[r²SCAN+D4] GdCl2 in R3m: formation energy = -2.4 eV per atom
[a test of r²SCAN's magnetic order (no splitting calculated)] CrH4Na in P21/c: mean altermagnetic splitting in HSE06 = 0.000 eV
[r²SCAN+rVV10] SbScY in P4/nmm (remark: the magnetic order is undecided): magnetic moment = 0.1 μB per atom
[hybrid DFT (HSE06)] AgTeTl in Pnma: calculated band gap = 1.1 eV
[PBEsol+DMFT at 600 K] CuF4Mn in Pc, double counting: following, kelvin: 600: magnetic ions' share of the states at the poorer edge of the gap by DMFT, taken as 0 if there is no gap or a wide band sets it = 70 %
[DFT (r2SCAN)] PtTc in P-6m2: volume = 15 Å³ per atom
[r²SCAN+U] Ba2NiIrO6 in Fm-3m: density = 7.90 g/cm³, energy above competing phases = -27 meV/atom
[DFT (r2SCAN)] MnCuAl2 in Fm-3m, no spin: density = 5.80 g/cm³, cohesive energy = 3.62 eV/atom, states at Fermi level = 0.534 per eV per atom
[DFT-PBE] Fe3Pd in Pm-3n: density = 8.66 g/cm³, energy above competing phases = 103 meV/atom, cohesive energy = 4.54 eV/atom, states at Fermi level = 1.03 per eV per atom
[DFT (r2SCAN)] NbN in Pm-3m: density = 6.97 g/cm³, energy above competing phases = 604 meV/atom, cohesive energy = 6.34 eV/atom, states at Fermi level = 0.85 per eV per atom; vs lab value: NbN (NaCl type, Fm-3m): cohesive energy = 7.405 eV per atom; NbN (δ, cubic, B1 (rock-salt), Fm-3m): density = 8.47 g/cm³ (calculated from X-ray lattice constants)
[r²SCAN+U] Mn3NaO4 in I-4: volume = 12 Å³ per atom
[r²SCAN+rVV10] BaNiO6Si2 in I4/mmm: density = 4.32 g/cm³, energy above competing phases = 43 meV/atom, cohesive energy = 6.16 eV/atom
[DFT-PBE] CuGaZr in P63mc: calculated band gap = 0.0 eV
[DFT (r2SCAN)] Li2AgCuF6 in R-3: largest atomic moment = 1.09 μB, magnetisation = 0.00 T, lead of parallel spins over the best other order = -9 meV per magnetic atom
[DFT-PBEsol] Ti2V4H13 in Amm2: magnetic moment = 0.0 μB per atom
[BEEF-vdW against the same mixture] Dy2RhAg in Fm-3m, compare: mixture: energy in BEEF-vdW above the mixture of its competing phases = 29 meV per atom
[r²SCAN+rVV10] Bi4La3Pd3 in I-43d: volume = 26 Å³ per atom
[r²SCAN+U] CoF4Fe2O2 in P21: spin polarisation of a current along its best direction = 0.0 %, largest altermagnetic splitting = 0.00 eV, mean altermagnetic splitting = 0.000 eV, lead of the best altermagnetic order over the best other = -0.4 meV per magnetic atom
[BEEF-vdW against the same mixture] Co3LiRh4 in P4/mmm, compare: mixture: energy in BEEF-vdW above the mixture of its competing phases = 85 meV per atom
[PBE+D3] N2O4S4 in P1: density = 2.13 g/cm³
[r²SCAN+rVV10] F4PdSr in P42/mmc: density = 4.42 g/cm³, energy above competing phases = 99 meV/atom, cohesive energy = 4.42 eV/atom; vs lab value: F4PdSr (KBrF4 type, I4/mcm): density = 4.97 g/cm³ (pycnometry)
[r²SCAN+rVV10] Cs2HfHgPo4 in I-42m: bulk modulus = 19 GPa
[DFT-PBE] N2PRb in R-3m: shear modulus = 87 GPa, Young's modulus = 215 GPa
[DFT (r2SCAN)] SbSe2Tl in P21/c: density = 6.74 g/cm³, energy above competing phases = -15 meV/atom, cohesive energy = 2.81 eV/atom